{"formula": "LiPaCS", "sg": "R3̄m", "xc": "r²SCAN", "principal EFG component Vzz at the Li site [×10²¹ V/m²]": 0.028, "η of the EFG at Li": 0.00, "size of the Li NMR quadrupolar coupling CQ [MHz]": 0.027, "highest Li NQR frequency [MHz]": 0.014, "principal EFG component Vzz at the C site [×10²¹ V/m²]": 0.00, "principal EFG component Vzz at the S site [×10²¹ V/m²]": 0.85}
{"formula": "La-Ag-Ga compound La₆AgGa₅", "sg": "Immm", "xc": "r²SCAN", "principal EFG component Vzz at the Ag site [×10²¹ V/m²]": 0.78, "η of the EFG at Ag": 0.04}
{"formula": "Mg-Ir-In compound MgIrIn₄", "sg": "I4/mcm", "xc": "r²SCAN", "principal EFG component Vzz at the Mg site [×10²¹ V/m²]": -3.34, "η of the EFG at Mg": 0.00, "size of the Mg NMR quadrupolar coupling CQ [MHz]": 16.1, "highest Mg NQR frequency [MHz]": 4.82, "principal EFG component Vzz at the In site [×10²¹ V/m²]": -11.5, "η of the EFG at In": 0.73}
{"formula": "Ti-Mo compound TiMo₂", "sg": "I4/mmm", "xc": "r²SCAN", "principal EFG component Vzz at the Ti site [×10²¹ V/m²]": -0.52, "η of the EFG at Ti": 0.00, "size of the Ti NMR quadrupolar coupling CQ [MHz]": 3.11, "highest Ti NQR frequency [MHz]": 0.667, "principal EFG component Vzz at the Mo site [×10²¹ V/m²]": 0.04}
{"formula": "Li4CuH5", "sg": "R-3m", "xc": "r²SCAN", "principal EFG component Vzz at the Cu site [×10²¹ V/m²]": 1.82, "η of the EFG at Cu": 0.00, "size of the Cu NMR quadrupolar coupling CQ [MHz]": 9.67, "highest Cu NQR frequency [MHz]": 4.84}
{"formula": "Sr₅Ge₃F", "sg": "I4/mcm", "xc": "r²SCAN", "principal EFG component Vzz at the F site [×10²¹ V/m²]": 0.68, "η of the EFG at F": 0.00}
{"formula": "C₅H₆ClN₃O₂", "sg": "P1̄", "xc": "r2SCAN+rVV10", "principal EFG component Vzz at the Cl site [×10²¹ V/m²]": 38.1, "η of the EFG at Cl": 0.21, "size of the Cl NMR quadrupolar coupling CQ [MHz]": 75.3, "highest Cl NQR frequency [MHz]": 37.9}
{"formula": "Y-Rh-Al compound Y₄RhAl₃", "sg": "Pmm2", "xc": "r²SCAN", "principal EFG component Vzz at the Rh site [×10²¹ V/m²]": -7.22, "η of the EFG at Rh": 0.94}